DFT results

| crystal | case | method | remark | Arrhenius activation energy of desorption of the gaseous product (250 °C) [eV] | log10 of the rate constant of desorption of the gaseous product in s⁻¹ (250 °C) |
|---|---|---|---|---|---|
| amorphous SiO₂ surface with an OH density of 4.1 nm⁻² | reaction OH* + benzotriazole → C6H4N3* + H2O, 1.45 nm² supercell, gas pressure 10 Pa | transition-state theory on HSE06-D3(BJ)//r²SCAN+rVV10 | not checked against measurements; one patch of a glass that a learned potential made; the slab has a lower form | 0.45 | 10.9 |